First-principles data

At the r2SCAN meta-GGA level, neutral antisite yttrium on the hafnium sublattice in HfY2N3 (P-3m1) (cell size N_atoms = 24) shows a density of states within about 0.4 eV of the Fermi level of 0.146 states/eV per atom.